Computed values

| Crystal | Space group | Case | Theory | Remark | Result |
|---|---|---|---|---|---|
| α-quartz SiO2(10-10) with 7.6 vicinal silanols per nm², after replacing 0.8 OH per nm² by Cl | - | reaction OH(surface) + 1/2 Cl2(g) → Cl(surface) + 1/2 O2(g) + 1/2 H2(g), 1.31 nm² cell | HSE06//r2SCAN+rVV10 | not checked against measurements | avg. reaction energy, zero to current coverage 2.21 eV |
| gallium arsenide (GaAs) | - | interstitial Pt atom, charge 0 | r²SCAN | such values missed their lab check, which had only other elements; one k-point can split like atoms by about 0.3 eV | ΔE_B(Ga 2p) relative to the perfect crystal (initial state, mean of 3 atoms 2.5 Å from the defect centre) -0.11 eV; initial-state Ga 2p core-level shift ΔE_B with respect to the perfect crystal for the atom at 3.6 Å from the defect centre 0.08 eV; ΔE_B(Ga 2p) relative to the perfect crystal (initial state, mean of 3 atoms 3.7 Å from the defect centre) -0.09 eV |
| amorphous In-Zn oxide (In:Zn = 1:2) | - | O atom (bonded to 2 In and 2 Zn; to 2 In and 3 Zn without the defect; 2.68 Å from the defect) at interstitial H (charge -1; as a hydroxyl; nearest metals Zn at 2.4 Å, Zn at 2.5 Å, In at 2.9 Å, Zn at 3.0 Å and In at 3.1 Å) | r²SCAN | such values missed their lab check; a learned potential made the glass; it may ionize in a larger cell; metals trap two of the electrons, and in HSE06 such forms are almost never as stable as charge +1; includes a lasting rearrangement of the glass | oxygen-17 quadrupolar coupling C_Q 1.28 MHz; electric-field-gradient (EFG) asymmetry η 0.71 |
| reaction Ru(C2H5)Cp(CO)2* → Ru(C2H5)Cp(CO)* + CO* on Ru(10-11) | - | - | r2SCAN+rVV10//rev-vdW-DF2 | the same calculation in rev-vdW-DF2 missed its lab check; the saddle is mainly another motion than the bond's breaking | E_a from the adsorbed reactant 0.44 eV |
| shorted Hf0.5Zr0.5O2-based FeCAP (Pca21 phase, (111) orientation) with Ir(111) electrodes | - | 6 cation planes thick, ordered alloy, fcc Ir strained to fit the film, abrupt single-domain model, polarization counted from cubic fluorite, with 1 O added for each outermost cation at its top interface, polarized toward the top interface | PBEsol on r2SCAN+rVV10 geometries | not checked against measurements | change in electron barrier height at the top interface relative to the stoichiometric interface 0.75 eV |
| baddeleyite-type hafnium oxide | - | interstitial F atom complexed with Ca on the Hf site, net spin 1 μB at charge -2 and 0 μB at charge -3, in a metastable form at charge -2 | r²SCAN | one charge is never the lowest (negative U); the host also self-traps holes; from an extrapolated curve; such barriers missed their lab check, and real ones can be far lower | hole capture barrier E_b (classical, CCD, initial charge state q = -3) 0.01 eV; nonradiative hole capture barrier in the Marcus approximation, charge state -3 before capture 0.01 eV |
| TS for gas-phase protolytic ligand exchange between ZrF4 and CH3CH(CH3)OH forming Zr(CH3CH(CH3)O)F3 with release of HF | - | singlet path | ωB97X-D3(BJ) | - | interatomic distance R(H-F) of the incipient bond 1.07 Å; Mayer bond index for the forming H-F bond 0.61 |
| HfZrO4 | Pc | La on Hf's site next to W on Hf's site, polar orthorhombic phase, Hf and Zr in alternate (001) planes, charge -1, spin 1, about C1 symmetry, nucleus: Hf with 7 O at 2.04 to 2.24 Å, 3.46 Å from the atom with the most spin | HSE | hardly checked against measurements for such a metal; the isotropic part lacks core polarization | principal component of A(¹⁷⁷Hf) with the smallest absolute value 6.43 MHz; ¹⁷⁷Hf HFC principal value A_ii (second largest in magnitude) 6.85 MHz; ¹⁷⁷Hf HFC principal value A_ii (greatest in magnitude) 7.54 MHz |